DFT results

Within N12, a (100)-oriented FePt2Zr5 surface in Pbam (7.2 Å thick film) is found to have a theoretical E_g of 0.00 eV.
Within TM, the neutral V_{Pt} defect (next to 5 Pt and 5 Ti) in Pt5Ti3 in P4/mmm (32-atom host supercell, Pt-rich regime) (remark: doubtful: it includes the strain energy of another functional's geometry) is found to have a formation enthalpy of 2.30 eV.